Computed values

compound, symmetry, case, theory, remark, result
HfTa2Fe3, P4/mmm, on the lattice of NbTa2Fe3, OFR2, -, density of states within about 0.2 eV of the Fermi level 0.675 states/eV per atom; spin polarisation near the Fermi level 67.95 %; largest spin moment on one atom 1.118 μB
Pb4PBiS, I4mm, at 1 GPa, optB86b-vdW, doubtful, density of states within about 0.2 eV of the Fermi level 0.170 states/eV per atom
trigonal BiIn₂N, P3m1, -, SCAN, -, density of states within about 0.2 eV of the Fermi level 0.367 states/eV per atom
rhombohedral Al₃Co₃Cu, R3m, -, DFT (r2SCAN), -, density of states within about 0.2 eV of the Fermi level 0.498 states/eV per atom; spin polarisation near the Fermi level -41.02 %; largest spin moment on one atom 2.040 μB
cubic AgV₃, Pm3̄m, under 2.5 GPa pressure, PBEsol+SOC, -, density of states within about 0.2 eV of the Fermi level 1.662 states/eV per atom; mean Fermi velocity 2.375 10⁵ m/s
hexagonal BCo₆Sn₂, P6̄2m, -, vdW-DF-cx, -, density of states within about 0.2 eV of the Fermi level 1.320 states/eV per atom; spin polarisation near the Fermi level -61.99 %; largest spin moment on one atom 1.064 μB
hexagonal niobium carbide, P6̄m2, uniaxially strained by +0.8% along [0001], DFT (r2SCAN), -, "density of states within about 0.2 eV of the Fermi level 0.797 states/eV per atom; mean Fermi velocity 3.704 10⁵ m/s; energy relative to the unstrained cell 1.278 meV/atom; uniaxial stress, positive in tension 4.887 GPa"
FeRu7, Fm-3m, on the lattice of TiRu7, DFT-PBEsol, -, density of states within about 0.2 eV of the Fermi level 1.145 states/eV per atom; spin polarisation near the Fermi level -12.78 %; largest spin moment on one atom 1.851 μB
tetragonal CoNi₅, P4/mmm, +0.5% (001) biaxial strain, r2SCAN-L, -, density of states within about 0.2 eV of the Fermi level 1.232 states/eV per atom; spin polarisation near the Fermi level -75.25 %; largest spin moment on one atom 1.737 μB
tetragonal AlCdZr₂, P4/mmm, -, SOGGA, -, density of states within about 0.2 eV of the Fermi level 0.697 states/eV per atom; mean Fermi velocity 3.768 10⁵ m/s; shear modulus (Hill average) 46.41 GPa; Young's modulus (Hill average) 121.2 GPa; elastic constant C11 141.4 GPa; elastic constant C12 89.14 GPa
Ti2VSi2, P4/mbm, -, SCAN+rVV10, -, density of states within about 0.2 eV of the Fermi level 0.490 states/eV per atom
rhombohedral C₃Ti₂V₂, R3m, under 12 GPa pressure, MS0, "doubtful: the average over energy may be far from the value at the Fermi level itself, and can even change the other way", density of states within about 0.2 eV of the Fermi level 0.369 states/eV per atom
tetragonal Al₅Cu₃Ru, I4̄m2, uniaxially strained by +1.2% along [100], DFT-PBEsol, -, "density of states within about 0.2 eV of the Fermi level 0.473 states/eV per atom; energy relative to the unstrained cell 0.891 meV/atom; uniaxial stress, positive in tension 1.521 GPa"
tetragonal BiLu₂O₂, I4/mmm, under 16 GPa pressure, LAK, -, density of states within about 0.2 eV of the Fermi level 0.100 states/eV per atom
tetragonal Al₂Au₂Ba, P4/nmm, under 1 GPa pressure, DFT-PBEsol, -, density of states within about 0.2 eV of the Fermi level 0.592 states/eV per atom
monoclinic Al₅Ni₃Pt₂, C2/m, +1.5% (001) biaxial strain, DFT-PBEsol, -, "density of states within about 0.2 eV of the Fermi level 0.389 states/eV per atom; energy relative to the unstrained cell 5.533 meV/atom; mean in-plane stress, positive in tension 4.586 GPa"
tetragonal Ir₃V₂Zn, P4/mmm, -, rSCAN, -, density of states within about 0.2 eV of the Fermi level 0.866 states/eV per atom
MnNb4, C2/m, -, DFT (r2SCAN), -, density of states within about 0.2 eV of the Fermi level 0.807 states/eV per atom
Mn5CoNi, R3m, -2% biaxial strain in the (0001) plane, r2SCAN+rVV10, -, "density of states within about 0.2 eV of the Fermi level 1.305 states/eV per atom; energy relative to the unstrained cell 18.04 meV/atom; mean in-plane stress, positive in tension -14.88 GPa"
monoclinic ScZr₅, Cm, under 1 GPa pressure, OFR2, "doubtful: the average over energy may be far from the value at the Fermi level itself, and can even change the other way", density of states within about 0.2 eV of the Fermi level 0.742 states/eV per atom
orthorhombic Cu₂Fe₅Pd, Imm2, -, DFT-PBEsol, -, density of states within about 0.2 eV of the Fermi level 0.898 states/eV per atom; spin polarisation near the Fermi level -54.08 %; largest spin moment on one atom 2.646 μB
B1 scandium phosphide, -, -, WC, -, density of states within about 0.2 eV of the Fermi level 0.132 states/eV per atom
Co5GaAl4, P4/mmm, -, LAK, -, density of states within about 0.2 eV of the Fermi level 0.403 states/eV per atom
hexagonal Ga₂GdLaNi₄, P6̄m2, -, DFT (r2SCAN), -, density of states within about 0.2 eV of the Fermi level 0.619 states/eV per atom; spin polarisation near the Fermi level 3.08 %; shear modulus (Hill average) 36.16 GPa; Young's modulus (Hill average) 96.15 GPa; elastic constant C11 184.2 GPa; elastic constant C12 81.87 GPa
VCo2Sn, Fm-3m, -, WC, -, density of states within about 0.2 eV of the Fermi level 1.108 states/eV per atom; mean Fermi velocity 1.534 10⁵ m/s; spin polarisation near the Fermi level 56.86 %; largest spin moment on one atom 1.023 μB
tetragonal Au₄Mg₃Ta, P4/mmm, same cell size and shape as Mg₃HfAu₄, SCAN, -, density of states within about 0.2 eV of the Fermi level 0.413 states/eV per atom
L12 Ir₃Ti, Pm3̄m, under 4 GPa pressure, HISS, -, density of states within about 0.2 eV of the Fermi level 0.405 states/eV per atom; mean Fermi velocity 6.284 10⁵ m/s
orthorhombic Ir₄ScTi₂V₂Y, C222, -4.5% (001) biaxial strain, DFT (LDA), -, density of states within about 0.2 eV of the Fermi level 0.650 states/eV per atom
Mn2ZnC, R-3m, -, DFT (r2SCAN), -, density of states within about 0.2 eV of the Fermi level 0.461 states/eV per atom; mean Fermi velocity 3.428 10⁵ m/s; spin polarisation near the Fermi level -38.24 %; largest spin moment on one atom 2.748 μB
rhombohedral Bi, R-3m, +1% biaxial strain in the (10-10) plane, rev-vdW-DF2, -, density of states within about 0.2 eV of the Fermi level 0.120 states/eV per atom
Mn2Co4AlGe, P4/mmm, +3% uniaxial strain along [001], MVS, -, density of states within about 0.2 eV of the Fermi level 0.689 states/eV per atom; spin polarisation near the Fermi level -30.70 %; largest spin moment on one atom 3.269 μB
Ir5Pd, P4/mmm, on the lattice of Pt5Pd, DFT (r2SCAN), -, density of states within about 0.2 eV of the Fermi level 1.127 states/eV per atom; shear modulus (Hill average) 142.5 GPa; Young's modulus (Hill average) 355.3 GPa; elastic constant C11 453.6 GPa; elastic constant C12 122.0 GPa; elastic constant C13 148.0 GPa